DFT results

| crystal | space group | case | functional | remark | result |
|---|---|---|---|---|---|
| KHBr2 | I4/mcm | (100) surface, 3.6 Å film | TASK | doubtful: the result may have an error that comes from the set-up or the analysis | computed lowest direct bandgap 6.998 eV |
| SbTeBr | #156 | free-standing 2D crystal, 1L | HSE12 | - | computed lowest direct bandgap 2.576 eV; hole effective mass (harmonic mean over directions) 0.726 m_e |
| Pb<sub>5</sub>SSe<sub>2</sub>Te<sub>2</sub> | #107 | - | r2SCAN | - | computed lowest direct bandgap 0.796 eV |
| Hg3STe2 | Imm2 | (100) surface, 11.2 Å film | r2SCAN+D4 | - | computed lowest direct bandgap 0.712 eV |
| Ga<sub>2</sub>TiF<sub>8</sub>(010) | #12 | thickness t = 10.3 Å | r2SCAN | - | computed lowest direct bandgap 1.171 eV |
| Sn<sub>2</sub>Se<sub>3</sub>(0001) | #167 | thickness t = 13.0 Å | HSEsol | - | computed lowest direct bandgap 0.673 eV |
| Cs2LaAgI6 | P-3m1 | (10-10) surface, 7.2 Å film | SCAN+rVV10 | - | computed lowest direct bandgap 3.224 eV |
| KHSe3 | P-1 | - | HSEsol | - | computed lowest direct bandgap 1.667 eV |
| YSrSe<sub>2</sub>F(100) | #129 | thickness t = 6.1 Å | HSE06 | - | computed lowest direct bandgap 0.275 eV |
| GaBaGeH(11-20) | #156 | thickness t = 4.3 Å | HSE06 | - | computed lowest direct bandgap 1.222 eV |
| PbTe<sub>2</sub>(100) | #140 | thickness t = 13.8 Å | HSE06 | - | computed lowest direct bandgap 0.612 eV |
| CdPb<sub>2</sub>I<sub>6</sub> | #162 | free-standing 2D crystal, number of layers: 2 | r2SCAN+rVV10 | - | computed lowest direct bandgap 2.970 eV |
| SrSbS<sub>2</sub>I(010) | #11 | thickness t = 15.7 Å | HSE06 | - | computed lowest direct bandgap 2.633 eV |
| AlGa<sub>2</sub>P<sub>3</sub>(010) | #9 | thickness t = 17.3 Å | HSEsol | - | computed lowest direct bandgap 2.365 eV |
| AgYS<sub>2</sub>(11-20) | #156 | thickness t = 6.0 Å | HISS | - | computed lowest direct bandgap 3.590 eV |
| MoCa<sub>2</sub>O<sub>5</sub>(100) | #5 | thickness t = 12.9 Å | LAK | - | computed lowest direct bandgap 3.150 eV |